First-principles data

1. Ga-Zn-O in the amorphous phase (Ga:Zn at. ratio 1:2), Zn atom (bonded to 3 O and 1 H; to 4 O without the defect; 1.99 Å from the defect) at an O vacancy holding two H (charge 0; as two H on metals; the missing O was bonded to 1 Ga and 3 Zn; nearest metals Ga at 1.7 Å, Zn at 2.2 Å, Zn at 2.4 Å, Zn at 2.5 Å and Zn at 3.3 Å): r2SCAN meta-GGA (remark: such values missed their lab check; a learned potential made the glass; includes a lasting rearrangement of the glass) C_Q(⁶⁷Zn) 43.0 MHz, EFG asymmetry parameter η 0.18
2. amorphous Ga-Zn oxide (Ga:Zn = 1:5), Zn atom (bonded to 4 O; 3.45 Å from the defect) at an O vacancy holding one H (charge -1; as H on metal; the missing O was bonded to 1 Ga and 3 Zn; nearest metals Ga at 1.6 Å, Zn at 1.7 Å, Zn at 2.1 Å, Zn at 2.2 Å and Zn at 3.0 Å): HSE06 on r2SCAN geometries (remark: such values missed their lab check; a learned potential made the glass; it may ionize in a larger cell; metals trap two of the electrons, and in HSE06 such forms are almost never as stable as charge +1) C_Q(⁶⁷Zn) 21.2 MHz
3. amorphous indium gallium zinc oxide with an atomic ratio of In:Ga:Zn = 1:4:1, Zn atom (bonded to 4 O at 1.88 to 2.10 Å), quenched sample no. 3, free of defects: r2SCAN meta-GGA (remark: such values missed their lab check; a learned potential made the glass) C_Q(⁶⁷Zn) 23.5 MHz, EFG asymmetry parameter η 0.74
4. amorphous indium gallium zinc oxide with an atomic ratio of In:Ga:Zn = 1:3:6, Zn atom (bonded to 4 O; to 5 O without the defect; 2.52 Å from the defect) at an O vacancy (charge +2; the missing O was bonded to 2 Ga and 1 Zn; nearest metals Ga at 2.0 Å, Zn at 2.5 Å, Zn at 3.1 Å, Ga at 3.2 Å and Zn at 3.4 Å): r2SCAN meta-GGA (remark: such values missed their lab check; a learned potential made the glass; includes a lasting rearrangement of the glass; the sign means little, as η is near 1) C_Q(⁶⁷Zn) -18.0 MHz, EFG asymmetry parameter η 0.91
5. amorphous indium gallium zinc oxide with an atomic ratio of In:Ga:Zn = 2:1:2, Zn atom (bonded to 4 O at 1.92 to 2.04 Å), quenched sample no. 5, free of defects: r2SCAN meta-GGA (remark: such values missed their lab check; a learned potential made the glass) C_Q(⁶⁷Zn) 20.5 MHz, EFG asymmetry parameter η 0.71
6. In-Zn-O in the amorphous phase (In:Zn at. ratio 1:5), Zn atom (bonded to 5 O at 1.95 to 2.21 Å), quenched sample no. 6, free of defects: HSE06 on r2SCAN geometries (remark: such values missed their lab check; a learned potential made the glass; the sign means little, as η is near 1) C_Q(⁶⁷Zn) 9.3 MHz
7. amorphous In-Zn oxide (In:Zn = 1:1), Zn atom (bonded to 4 O at 1.98 to 2.09 Å), defect-free, quenched sample 6: HSE06 on r2SCAN geometries (remark: such values missed their lab check; a learned potential made the glass) C_Q(⁶⁷Zn) 25.5 MHz
8. amorphous In-Ga-Zn oxide (In:Ga:Zn = 2:1:3), Zn atom (bonded to 4 O; 2.55 Å from the defect) (the lower in coupling of 2 such) at interstitial H (charge -1; as a hydroxyl; nearest metals Zn at 2.6 Å, Zn at 2.6 Å, In at 2.6 Å, In at 2.8 Å and In at 2.8 Å): LAK on r2SCAN geometries (remark: such values missed their lab check; a learned potential made the glass; it may ionize in a larger cell; metals trap two of the electrons, and in HSE06 such forms are almost never as stable as charge +1; includes a lasting rearrangement of the glass; the sign means little, as η is near 1) C_Q(⁶⁷Zn) -13.4 MHz